crystal & symmetry & system & method & remark & result \\
\hline
strained SiO2 cluster model Si(OH)2O(SiH2O)2 (ring), Si-O bond of Si(OH)2-O, aqueous cleavage by HF with HCl & - & 3 further explicit waters, etchant at 1 mol/L, its parts already together, an alternative to the lowest path found, associative path & LC-ωPBE-D3(BJ)/SMD//B3LYP-D4 & this method missed its lab check & Gibbs energy barrier at 25 °C (largest rise from the reactants or any minimum reached first) 66.6 kJ/mol \\
decomposition of surface-bound cyclopentadienyl into an adsorbed CCHCHCHCH ring and one hydrogen adatom on the aluminum-terminated (100) face of NiAl & - & - & harmonic transition-state theory on r2SCAN+rVV10//rev-vdW-DF2 & the same calculation in rev-vdW-DF2 missed its lab check on barriers; a much lower path may exist & log10 of the forward rate constant in s⁻¹ (200 °C) -2.1; log10 of the forward rate constant in s⁻¹ (300 °C) 0.6; log10 of the forward rate constant in s⁻¹ (400 °C) 2.5; log10 of the backward rate constant in s⁻¹ (300 °C, per site at unit coverages) 0.2 \\
wurtzite aluminum nitride & P6_3mc, no. 186 & Ca-vacancy pair (CaAl–VN), net spin 1 μB at charge +1 and 0 μB at charge 0 & HISS & such values missed their lab check & vertical emission energy if radiative (electron capture at charge +1) 2.96 eV; vertical photoionization energy (electron release from charge 0) 5.64 eV; vertical emission energy if radiative (hole capture at charge 0) 0.98 eV; vertical photoionization energy (hole release from charge +1) 3.66 eV \\
baddeleyite-type hafnium oxide & - & Ca-F pair (CaHf–FO), charge -1, on the O site with 3 Hf at 2.04 to 2.14 Å, atom: Ca with 6 O at 2.19 to 2.38 Å and 1 F at 2.24 Å, part of the defect & PBEsol ΔSCF on r2SCAN geometries & such values missed their lab check, which had only other elements & core-level Ca 2p binding-energy shift (relative to Ca on Hf's site at charge -2) 0.50 eV \\
bare α-Al2O3(0001) & - & F atom (in F3S; bonded to S; F-S 1.60 Å) of reacted SF4 (split into F3S (on O) and F (on Al)), coverage 0.73 per nm² & HSE06 ΔSCF on r2SCAN+rVV10 geometries & not checked against measurements; other products may be lower & core-level F 1s binding-energy shift (relative to F bonded to S in gaseous SF4, a mean over 4 such atoms) -1.85 eV \\
O penetration into stepped Ir(211) & - & the most weakly bound atom of an adsorbed layer of 5.5 O atoms/nm² (4 per cell), with the others left on the surface, from its most stable site on the surface to that up to 2.15 Å deep & r2SCAN+rVV10 on rescaled rev-vdW-DF2 geometries & not checked against measurements; the highest saddle may be that of a move along the surface; the saddle leads to a state with a displaced host atom & overall barrier (without zero-point energy) 2.14 eV \\
interstitial O near the interface of Al2O3 on cation-terminated In0.5Ga0.5As(001) & - & 0.7 Å into the In0.5Ga0.5As from interface 2, the lower cation-terminated (001) face of In0.5Ga0.5As against Al2O3, bonded to 1 As + 1 In at charge +2, bonded to 1 Al + 1 Ga + 1 In at charge -2 & TASK & one site in one model; a metastable level in HSE06; includes a wider rearrangement of the stack; the defect moves or rebonds away from this site; not converged with the cell's size; its depth differs with its charge; the same calculation in HSE06 missed its lab check & transition level above valence band of In0.5Ga0.5As (0/-1) 0.70 eV \\
alpha-cristobalite SiO2 (101) surface carrying 4.9 × 10¹⁴ single silanols/cm² & - & band of the antisymmetric C-H stretch of CH3 bonded to O (2 modes per cell) at the reacting site after the step O-H* + SiMe3(OMe) → O-SiMe2(OMe)* + CH4, 1.6 nm² cell & r2SCAN+rVV10 & such values missed their lab check in r2SCAN+rVV10; the product may have lower forms & harmonic wavenumber of the band's lowest mode 3087 cm-1; harmonic wavenumber of the band's highest mode 3109 cm-1; harmonic wavenumber (as seen by a field normal to the surface) 3104 cm-1; harmonic wavenumber (as seen by a field parallel to the surface) 3092 cm-1 \\
amorphous In-Zn oxide (In:Zn = 1:5) & - & Zn atom (bonded to 4 O; 3.88 Å from the defect) at an O vacancy holding two H (charge 0; as two H on metals; the missing O was bonded to 4 Zn; nearest metals Zn at 1.9 Å, Zn at 1.9 Å, Zn at 2.3 Å, Zn at 2.4 Å and Zn at 3.1 Å) & DFT-r2SCAN & such values missed their lab check; a learned potential made the glass & quadrupole coupling C_Q of ⁶⁷Zn 13.7 MHz; field-gradient asymmetry η 0.61 \\
amorphous ternary oxide containing indium and zinc in a mole ratio of 1 to 2 & - & In atom (bonded to 6 O; 3.81 Å from the defect) at an O vacancy holding two H (charge 0; as two H on metals; the missing O was bonded to 2 In and 2 Zn; nearest metals Zn at 1.9 Å, In at 2.4 Å, Zn at 2.6 Å, In at 2.8 Å and Zn at 3.0 Å) & DFT-r2SCAN & such values missed their lab check, which had only other elements; a learned potential made the glass; the sign means little, as η is near 1 & quadrupole coupling C_Q of ¹¹⁵In -183 MHz; field-gradient asymmetry η 0.95 \\
dissociation of adsorbed CH2C into CHC* and H* on Al-terminated Ni2Al3(10-11) & - & - & optB88-vdW//rev-vdW-DF2 & the same calculation in rev-vdW-DF2 missed its lab check & activation barrier from the adsorbed reactant 1.55 eV \\
interfacial F in the Cu(111)/N-TaN(0001) coincidence interface (N-terminated TaN, WC structure type) & - & substituting on the most compressed Cu site, one solute atom per 0.66 nm², matched at 4:3 surface cells, rotated by 30°, TaN strained by -0.6% and -0.6% & DFT-r2SCAN & not checked against measurements; an idealized interface, with no sites tried inside the TaN & segregation energy from a substitutional site in bulk Cu (negative if bound) -0.28 eV \\
Ge(111) with one F on each top Ge atom & - & etch step (*Ge)2GeF2 + Cl(g) → (*Ge)GeClF2 + *Ge• (Cl• breaking the Ge-Ge back bond; once the site has reacted with 1 F2), 1.25 nm² cell & HSE06-D3(BJ)//r2SCAN+rVV10 with a ωB97M-V cluster correction & not checked against measurements; an adsorbed atom starts beneath the surface; the path was followed in a higher electronic state; without the halogen atom's spin-orbit coupling & reaction energy (from the separated reactants to the product) -1.93 eV \\
one S atom on free-standing monolayer 1H-MoS2 with two S vacancies, one in each face and as close as they can be & - & where it lands & r2SCAN+rVV10 & - & harmonic wavenumber of the guest with the sheet held still (highest mode) 372 cm-1; harmonic wavenumber of the guest with the sheet held still (2nd highest mode) 335 cm-1; harmonic wavenumber of the guest with the sheet held still (3rd highest mode) 331 cm-1 \\
initially clean m-WO3(001) after O → 2 Br exchange at 2.8 O sites per nm² & - & removal of one surface atom as WO2Br2(g), 1.08 nm² cell & rev-vdW-DF2//r2SCAN+rVV10 & not checked against measurements; an upper bound & removal energy (at the easiest site found, with any ligands taken from the surface) 3.21 eV \\
reaction Ru(C6H6)(chd)* → Ru(chd)* + C6H6* on Ru(10-15) precovered with 5.9 O per nm² & - & 1.69 nm² cell, chd: 1,3-cyclohexadiene & harmonic transition-state theory on optB88-vdW//rev-vdW-DF2 & the same calculation in rev-vdW-DF2 missed its lab check on clean surfaces' barriers; the layer rearranges into a higher form than its reference, and a lower one may exist; the search may have missed a lower arrangement of the layer; may be too fast, as any rise to the separated fragments isn't counted & log10 of the reaction probability per collision from the gas (300 °C, if the layer doesn't block it) 0.0 \\
gaseous CoCp(CO)(OH2)⁺ & - & doublet, cation of: aqua(carbonyl)(cyclopentadienyl)cobalt & ωB97X-D3(BJ) & - & Hirshfeld spin population on the carbonyl ligand 0.00; Hirshfeld spin population on the aqua ligand 0.02 \\
HfSiO4 & I41/amd & Co on Hf's site, charge -1, spin 2, about C2v symmetry, nucleus: Co with 6 O at 2.03 to 2.12 Å, part of the defect and with the most spin & DFT-HSE06 & - & net spin on the atom (in its Voronoi cell) 3.272 electrons; net s spin on the atom (in its PAW sphere) 0.003 electrons; net p spin on the atom (in its PAW sphere) 0.005 electrons; net d spin on the atom (in its PAW sphere) 3.232 electrons \\
Si-O bond breaking by H3PO4(aq) in SiO2 modeled as a SiF3-OSiH3 cluster & - & 6 further explicit waters, etchant at 1 mol/L, associative path & ωB97M-V/C-PCM//B3LYP-D4 & this method missed its lab check & Gibbs energy of the third intermediate relative to the separated reactants (adduct, 25 °C) 36.3 kJ/mol; Gibbs energy of the fourth transition state relative to the separated reactants (Si-O breaks, 25 °C) 58.3 kJ/mol; Gibbs energy of the product complex relative to the separated reactants (25 °C) 53.5 kJ/mol \\
rhombohedral indium gallium zinc oxide & R3m, no. 160 & substitutional Sr impurity at the In site (SrIn), ordered model, charge -1, no free-carrier scattering, 1e20 defects/cm³, averaged over directions & r2SCAN + T-matrix and Boltzmann transport & this method missed its lab check on dopants that give free carriers; the defect's scattering is probably a little low; the real, disordered material conducts heat much less well & lattice thermal conductivity at 300 K (free paths limited by boundaries to 20 nm) 5.52 W/(m K); lattice thermal conductivity at 300 K (free paths limited by boundaries to 100 nm) 9.74 W/(m K); lattice thermal conductivity at 300 K (free paths limited by boundaries to 1000 nm) 16.1 W/(m K) \\
oxygen interstitial (O_i) in a-In-Ga-Zn-O with In:Ga:Zn = 2:1:3 & - & at a site where it rests at charge 0 as a peroxide ion, with O bonded to Zn at 1.98 Å, Zn at 2.06 Å, Zn at 2.07 Å, and O bonded to Zn at 1.92 Å, In at 2.20 Å, Fermi level at the conduction band minimum, against ½O2 & DFT-r2SCAN & a learned potential made the glass; not checked against measurements, and a related check on crystals missed; a single hole may be bound too weakly; one site in one model & formation energy (charge -1) -0.04 eV \\
clean Ge(001)-2x1 & - & reaction S (adatom) + Ge (top layer) → S (top layer) + Ge (adatom) (an adatom's exchange into the top layer), 2.56 nm² cell & HSE06-D3(BJ)//r2SCAN+rVV10 & not checked against measurements & reaction energy 0.53 eV; reaction energy (to the product, at the best site found) 0.12 eV \\
monoclinic zirconia & P2_1/c, no. 14 & Cl-vacancy pair (ClO–VZr), charge -1, on the O site with 3 Zr at 2.05 to 2.16 Å, atom: O with 1 Cl at 1.67 Å and 2 Zr at 2.17 to 2.36 Å, 1.7 Å from the defect & DFT-r2SCAN & - & Bader charge of O (ground state) -0.92 e; change in the Bader charge of O (from the perfect crystal) 0.38 e \\
zircon (ZrSiO4) & - & oxygen–silicon divacancy (VO–VSi), charge -1, spin 1/2, about C1 symmetry, nucleus: Si with 4 O at 1.62 to 1.63 Å, 3.74 Å from the atom with the most spin & r2SCAN on HSE06 geometries & this charge is never the stable one; the isotropic part lacks core polarization & isotropic ²⁹Si hyperfine coupling a -26.5 MHz; axial ²⁹Si hyperfine coupling b (A∥ = a + 2b) -2.91 MHz \\
β-Si3N4 & P63/m & interstitial O next to interstitial O, net spin 0 μB at charge 0 and 1 μB at charge -1, in a metastable form at charge 0 & HISS & such barriers missed their lab check, and real ones can be far lower & Marcus capture barrier (electron capture at charge 0) 2.04 eV; Marcus capture barrier (hole capture at charge -1) 0.11 eV \\
Si vacancy near the SiO2/relaxed Si0.25Ge0.75(001) interface & - & 1.0 Å into the Si0.25Ge0.75 from interface 1, at a site bonded to 1 Ge + 1 O + 2 Si & HISS & one site in one model; a nearby site is lower; a lower state of another sort isn't counted; includes a wider rearrangement of the stack; its rebonding leaves an atom further out short of a bond; the same calculation in HSE06 missed its lab check & effective correlation energy U (charge +1) 0.50 eV; effective correlation energy U (charge 0) 0.34 eV \\
non-crystalline Na2Si2O5 & - & reaction Na-O + HF → Na-F + H-O of one molecule with one Na-O bond, at one 2.55 Å bond picked for a low transition state, with the attacked Na bonded to 5 O, and the leaving O to 1 Si and 3 Na at angles of 84°, 89° and 161° to the bond & rev-vdW-DF2 on r2SCAN+rVV10 geometries & the same calculation in r2SCAN+rVV10 missed its lab check on reaction energies; a learned potential made the glass; other bonds change too; the search is unsure in glasses with a metal; the molecule falls apart with no barrier; the attacked bond doesn't fully break & reaction energy (from the free gas and the empty glass, negative if favourable) -1.63 eV \\
orthorhombic dinickel silicide & Pnma, no. 62 & He trapped at a vacancy of Ni, the lowest of the inequivalent Ni sites, He next to 5 Si and 8 Ni, including the vacancy's formation, He taken from He gas, removed Ni referred to the pure element & r2SCAN+rVV10 on rescaled r2SCAN geometries & not checked against measurements & solution energy (without zero-point energy) 3.07 eV; solution energy (with zero-point energy from r2SCAN) 3.18 eV \\
zinc-blende CdTe & F-43m & Hg on Cd's site, charge 0, atom: Cd with 4 Te at 2.84 Å, 4.6 Å from the defect & r2SCAN ΔSCF & such values missed their lab check, which had only other elements & core-level Cd 3d binding-energy shift (relative to the perfect crystal) -0.01 eV; initial-state part of the Cd 3d shift (relative to the perfect crystal) 0.00 eV; final-state (screening) part of the Cd 3d shift (relative to the perfect crystal) -0.01 eV \\
bare Rh(111) & - & ordered monolayer of the carboxylic acid C11H5F17O2 (R-COOH → RCOO* + ½ H2, R = 1H,1H,2H,2H-perfluorodecyl) & optB88-vdW on rev-vdW-DF2 geometries & not checked against measurements; a small difference, which magnifies errors & reaction energy per added molecule (on going from 2.30 to 2.68 per nm², negative if favourable) -3.7 eV; reaction energy per added molecule (on going from 2.68 to 3.22 per nm², negative if favourable) -1.5 eV \\
interstitial Ir in amorphous Zr2Al2O7 & - & mean over cells' lowest sites & PBEsol on r2SCAN geometries & not checked against measurements; a learned potential made the glass & transition level above valence band (+3/+1) 1.24 eV; transition level above valence band (+1/-1) 2.66 eV \\
wurtzite gallium nitride & P6_3mc, no. 186 & Fe-In pair (FeGa–InGa), net spin 5 μB at charge 0 and 4 μB at charge -1, in a metastable form at charge -1 & DFT-HSE06 & such values missed their lab check & emission width at 0 K (hole capture at charge -1) 0.46 eV \\